Computed values

| Crystal | Space group | Case | Functional | Remark | Result | measured |
|---|---|---|---|---|---|---|
| HfNbOSc2 | No. 123 | - | DFT (r2SCAN) | doubtful | lattice constant c 4.544 Å | - |
| HfO2 | P42/nmc | +2.4% biaxial strain in the (100) plane | DFT (r2SCAN) | - | lattice constant c 5.327 Å; density 10.21 g/cm³; mean distance to the nearest neighbour 2.048 Å; shortest distance from O to its first shell of neighbours 2.035 Å; longest distance from O to its first shell of neighbours 2.074 Å; strain normal to the (100) plane -1.877 % | unstrained HfO2 (phase not stated): density = 10.108 g/cm³ (X-ray diffraction) |
| Mo2NiPtTi8 | No. 139 | ε_biax = -0.75% in the (100) plane | DFT (PBEsol) | - | lattice constant c 18.68 Å; density 7.560 g/cm³; mean distance to the nearest neighbour 2.649 Å; shortest distance from Ti to its first shell of neighbours 2.645 Å; longest distance from Ti to its first shell of neighbours 3.187 Å; strain normal to the (100) plane 0.853 % | - |
| Ba2Ag | R-3m | - | DFT (r2SCAN) | doubtful: two programs disagree under PBEsol | lattice constant c 23.00 Å | - |